DFT results

| Crystal | System | Method | Remark | Result |
|---|---|---|---|---|
| amorphous InGaZnO4 generated with a cooling rate of 270 K/ps | In atom (bonded to 6 O at 2.10 to 2.33 Å), non-defective cell, melt-quench realization 3 | HSE06 on r2SCAN geometries | such values missed their lab check, which had only other elements; a learned potential made the glass; the sign means little, as η is near 1 | quadrupole coupling C_Q of ¹¹⁵In 163 MHz |
| amorphous indium gallium zinc oxide with an atomic ratio of In:Ga:Zn = 10:1:1 | In atom (bonded to 5 O at 2.07 to 2.29 Å), non-defective cell, melt-quench realization 4 | LAK on r2SCAN geometries | such values missed their lab check, which had only other elements; a learned potential made the glass | quadrupole coupling C_Q of ¹¹⁵In -270 MHz |
| amorphous In-Ga-Zn oxide (In:Ga:Zn = 4:2:3) | In atom (bonded to 5 O; 3.81 Å from the defect) at an O vacancy (charge 0; the missing O was bonded to 3 In and 1 Zn; nearest metals In at 1.8 Å, Zn at 1.8 Å, In at 2.5 Å, In at 3.1 Å and Zn at 3.6 Å) | LAK on r2SCAN geometries | such values missed their lab check, which had only other elements; a learned potential made the glass | quadrupole coupling C_Q of ¹¹⁵In 267 MHz |
| amorphous In-Ga-Zn oxide (In:Ga:Zn = 2:1:1) | In atom (bonded to 6 O at 2.10 to 2.50 Å), defect-free, quenched sample 7 | HSE06 on r2SCAN geometries | such values missed their lab check, which had only other elements; a learned potential made the glass | quadrupole coupling C_Q of ¹¹⁵In 268 MHz |
| amorphous In-Zn oxide (In:Zn = 1:1) | In atom (bonded to 5 O; 2.51 Å from the defect) at interstitial H (charge +1; as a hydroxyl; nearest metals Zn at 2.4 Å, In at 2.5 Å, Zn at 2.6 Å, In at 2.7 Å and Zn at 2.7 Å) | LAK on r2SCAN geometries | such values missed their lab check, which had only other elements; a learned potential made the glass; includes a lasting rearrangement of the glass | quadrupole coupling C_Q of ¹¹⁵In -150 MHz |
| glassy In2O3 | In atom (bonded to 5 O at 2.04 to 2.20 Å), non-defective cell, melt-quench realization 1 | r2SCAN with semicore states | such values missed their lab check, which had only other elements; a learned potential made the glass | quadrupole coupling C_Q of ¹¹⁵In -243 MHz |
| amorphous InGaO_x (In/Ga = 1/1) | In atom (bonded to 5 O; 3.65 Å from the defect) at an O vacancy (charge +2; the missing O was bonded to 1 In and 2 Ga; nearest metals In at 2.1 Å, Ga at 2.2 Å, Ga at 2.3 Å, Ga at 2.7 Å and Ga at 3.2 Å) | HSE06 on r2SCAN geometries | such values missed their lab check, which had only other elements; a learned potential made the glass; includes a lasting rearrangement of the glass | quadrupole coupling C_Q of ¹¹⁵In 153 MHz |
| amorphous indium gallium zinc oxide with an atomic ratio of In:Ga:Zn = 3:1:2 | In atom (bonded to 6 O at 2.18 to 2.35 Å), non-defective cell, melt-quench realization 6 | LAK on r2SCAN geometries | such values missed their lab check, which had only other elements; a learned potential made the glass | quadrupole coupling C_Q of ¹¹⁵In 183 MHz |
| amorphous indium gallium zinc oxide with an atomic ratio of In:Ga:Zn = 4:1:1 | In atom (bonded to 5 O at 2.10 to 2.13 Å), non-defective cell, melt-quench realization 2 | r2SCAN with semicore states | such values missed their lab check, which had only other elements; a learned potential made the glass | quadrupole coupling C_Q of ¹¹⁵In -148 MHz |
| amorphous indium gallium zinc oxide with an atomic ratio of In:Ga:Zn = 2:2:1 | In atom (bonded to 6 O; 3.12 Å from the defect) at interstitial H (charge -1; as H on metal; nearest metals In at 1.9 Å, In at 2.0 Å, In at 2.8 Å, In at 3.1 Å and In at 3.4 Å) | DFT-r2SCAN | such values missed their lab check, which had only other elements; a learned potential made the glass; usually not the lowest form at this charge; the sign means little, as η is near 1 | quadrupole coupling C_Q of ¹¹⁵In -150 MHz; field-gradient asymmetry η 0.97 |
| amorphous InGaO_x (In/Ga = 3/1) | In atom (bonded to 5 O; to 6 O without the defect; 2.77 Å from the defect) at interstitial H (charge +1; as a hydroxyl; nearest metals In at 2.7 Å, In at 2.8 Å, In at 2.8 Å, In at 3.0 Å and In at 3.0 Å) | DFT-r2SCAN | such values missed their lab check, which had only other elements; a learned potential made the glass; includes a lasting rearrangement of the glass | quadrupole coupling C_Q of ¹¹⁵In 148 MHz; field-gradient asymmetry η 0.42 |
| amorphous indium gallium zinc oxide with an atomic ratio of In:Ga:Zn = 2:1:2 | In atom (neighbours O at 2.11, 2.16, 2.16, 2.33 and 2.37 Å; H at 1.81 Å; nearest metal Zn at 3.00 Å; 1.81 Å from the defect) at interstitial H (charge -1; as H on metal; nearest metals In at 1.8 Å, In at 2.0 Å, In at 3.0 Å, Ga at 3.0 Å and Zn at 3.2 Å) | HSE06 on r2SCAN geometries | such values missed their lab check, which had only other elements; a learned potential made the glass; usually not the lowest form at this charge | quadrupole coupling C_Q of ¹¹⁵In 350 MHz; field-gradient asymmetry η 0.86 |